DFT results

Calculations on Cu2HfIn (Fm-3m) with r2SCAN meta-GGA yield a density of states within about 0.2 eV of the Fermi level of 0.302 states/eV per atom and a mean Fermi velocity of 7.796 10⁵ m/s.

Calculations on an atomically thin sheet of MoReS3Se (P2/m) (3L) with r²SCAN+D3(BJ) yield a density of states within about 0.2 eV of the Fermi level of 0.486 states/eV per atom.

With HSE03, we obtain for Al4CuNi2Pt (P4mm) a density of states within about 0.2 eV of the Fermi level of 0.260 states/eV per atom.

Calculations on a (010) slab of FeIr5 (Cm) (8.1 Å slab) with DFT-LDA yield a density of states within about 0.2 eV of the Fermi level of 1.311 states/eV per atom, a spin polarisation near the Fermi level of -1.54 % and a largest spin moment on one atom of 2.910 μB.

Calculations on a (110) slab of orthorhombic IrSi (5.6 Å slab) with SOGGA yield a density of states within about 0.2 eV of the Fermi level of 0.599 states/eV per atom.

Calculations on a (101) slab of AsBaSc (P4/nmm) (4.0 Å slab) with DFT (PBEsol) yield a density of states within about 0.2 eV of the Fermi level of 1.632 states/eV per atom.

With HSE06 hybrid DFT, we obtain for the (001) surface of TaW (P-1) (9.1 Å film) (remark: doubtful) a density of states within about 0.2 eV of the Fermi level of 0.597 states/eV per atom.

Calculations on a (001)-cut slab of Al2CoY (~14 Å thick, outermost Al replaced by Ge) with DFT-LDA yield a density of states within about 0.2 eV of the Fermi level of 0.711 states/eV per atom.

Calculations on a (10-10) slab of AlGa2Y6 (P-62m) (6.7 Å slab) with HSE12s yield a density of states within about 0.2 eV of the Fermi level of 0.999 states/eV per atom.

Calculations on Ni4Sc5Zn (P4/mmm) with DFT (PBEsol) yield a density of states within about 0.2 eV of the Fermi level of 0.713 states/eV per atom.

Calculations on IrScSn (P-62m) with r2SCAN meta-GGA yield a density of states within about 0.2 eV of the Fermi level of 0.498 states/eV per atom.

With r2SCAN meta-GGA, we obtain for a (010) slab of CMoS (Cmc2_1) (20.2 Å slab) a density of states within about 0.2 eV of the Fermi level of 0.396 states/eV per atom.